{"compound": "(111) BaF2", "system": "reaction Ba* + 2 F* + NH3(g) → Ba vacancy + BaF2(NH3)(g) at a top Ba atom (originally bonded to 7 F), 1.48 nm² cell", "method": "HSE06-D3(BJ)//r²SCAN+rVV10", "remark": "not checked against measurements", "overall reaction energy per atom removed [eV]": 5.19}
{"compound": "F-terminated m-HfO2(-111) (18.3 F nm⁻²)", "system": "reaction Hf* + 4 F* + 2 HBr(g) → Hf vacancy + HfF2Br2(g) + 2 HF(g) at a top Hf atom (originally bonded to 6 F; already out on the surface, 6.3 Å from its lattice site), in a rebuilt form of the surface, 1.31 nm² cell", "method": "rev-vdW-DF2//r²SCAN+rVV10", "remark": "r2SCAN+rVV10 missed its lab check on which materials etch; the surface has many rebuilt forms, and lower ones may exist; the surface is metastable, as it has a lower form", "overall reaction energy per atom removed [eV]": 2.46}
{"compound": "α-AlF3(01-12) at its sixfold-coordinated site", "system": "reaction Al* + 3 F* + CF3COOH(g) → Al vacancy + AlF2(CF3COO)(g) + HF(g) at a top Al atom (originally bonded to 6 F), 1.92 nm² cell", "method": "ωB97M-V//r²SCAN+rVV10", "remark": "r2SCAN+rVV10 missed its lab check on which materials etch", "overall reaction energy per atom removed [eV]": 5.31}
{"compound": "GaF3(01-12) with a single extra GaF3 formula unit", "system": "reaction Ga* + 3 F* + C2H6(g) → GaF2(C2H5)(g) + HF(g) at the added Ga atom (originally bonded to 6 F), 2.01 nm² cell", "method": "r²SCAN+rVV10", "remark": "this method missed its lab check on which materials etch", "overall reaction energy per atom removed [eV]": 3.59}
{"compound": "(111) CdF2", "system": "reaction Cd* + 2 F* + 2 Zn(C2H5)2(g) → Cd vacancy + Cd(C2H5)2(g) + 2 ZnF(C2H5)(g) at a top Cd atom (originally bonded to 7 F), 1.50 nm² cell", "method": "RPBE//r²SCAN+rVV10", "remark": "r2SCAN+rVV10 missed its lab check on which materials etch", "overall reaction energy per atom removed [eV]": 1.55}
{"compound": "bulk SnF4 crystal", "space_group": "I4/mmm", "system": "etch reaction SnF4(s) + DME(g) → SnF4(DME)(g) (DME = 1,2-dimethoxyethane)", "method": "HSE06-D3(BJ)//r²SCAN+rVV10", "remark": "only r2SCAN+rVV10 has a lab check's verdict", "overall reaction energy per atom removed [eV]": 0.38}
{"compound": "fluorinated α-Al2O3(0001), with 10.2 F per nm²", "system": "reaction Al* + 3 F* + Al(CH3)3(g) → Al vacancy + AlF2(CH3)(g) + AlF(CH3)2(g) at a top Al atom (originally bonded to 3 F and 3 O), in a rebuilt form of the surface, 1.37 nm² cell", "method": "ωB97M-V//r²SCAN+rVV10", "remark": "r2SCAN+rVV10 missed its lab check on which materials etch; the surface has many rebuilt forms, and lower ones may exist", "overall reaction energy per atom removed [eV]": 4.23}
{"compound": "β-ZrF4(-111) surface", "system": "reaction Zr* + 4 F* + 2 HNMe2(g) → Zr vacancy + ZrF2(NMe2)2(g) + 2 HF(g) at a top Zr atom (originally bonded to 6 F), 1.80 nm² cell", "method": "rev-vdW-DF2//r²SCAN+rVV10", "remark": "r2SCAN+rVV10 missed its lab check on which materials etch", "overall reaction energy per atom removed [eV]": 4.25}
{"compound": "amorphous ZrF4", "system": "reaction Zr* + 4 F* + 2 CH3OH(g) → Zr vacancy + ZrF2(OCH3)2(g) + 2 HF(g) at a top Zr atom (originally bonded to 6 F), 1.39 nm² cell", "method": "rev-vdW-DF2//r²SCAN+rVV10", "remark": "r2SCAN+rVV10 missed its lab check on which materials etch; one site of one small amorphous model", "overall reaction energy per atom removed [eV]": 3.16}